Simulation summary

According to the study of doping limits (r2SCAN+rVV10, against HSE06's band edges), ScSbS3 (Pnma) has a p-type pinning level E_pin − E_VBM of 0.55 eV, an E_CBM − E_pin for n-type doping of 0.37 eV and a lower of the n-type and p-type doping limits of 0.37 eV.
According to the study of doping limits (r2SCAN+rVV10, against HSE06's band edges), As1 Ge1 P1 Zn1 (Cc, No. 9) has a p-type pinning level E_pin − E_VBM of -0.28 eV, an E_CBM − E_pin for n-type doping of 0.46 eV and a lower of the n-type and p-type doping limits of -0.28 eV.
At the the study of doping limits (r2SCAN+rVV10, against HSE06's band edges) level, CuMg2InSe4 (I-42m) shows a p-type pinning level E_pin − E_VBM of 0.68 eV and an E_CBM − E_pin for n-type doping of 0.28 eV.
At the the study of doping limits (r2SCAN+rVV10, against HSE06's band edges) level, Se5 Te1 (C2, No. 5) shows a p-type pinning level E_pin − E_VBM of -0.31 eV.
According to the study of doping limits (r2SCAN, against HSE06's band edges), kesterite Cu2ZnSiTe4 has a p-type pinning level E_pin − E_VBM of -0.09 eV and an E_CBM − E_pin for n-type doping of 0.82 eV.
At the the study of doping limits (r2SCAN+rVV10, against HSE06's band edges) level, Al2CS (P-3m1) shows a p-type pinning level E_pin − E_VBM of 0.62 eV and an E_CBM − E_pin for n-type doping of 0.31 eV.
According to the study of doping limits (r2SCAN, against HSE06's band edges), Zn2SnO4 (zinc orthostannate) (P4122, No. 91) has a p-type pinning level E_pin − E_VBM of 1.63 eV and an E_CBM − E_pin for n-type doping of -0.68 eV.
At the the study of doping limits (r2SCAN, against HSE06's band edges) level, Cd1 In1 P1 Se1 (R3m, No. 160) shows a p-type pinning level E_pin − E_VBM of 0.53 eV and an E_CBM − E_pin for n-type doping of -0.56 eV.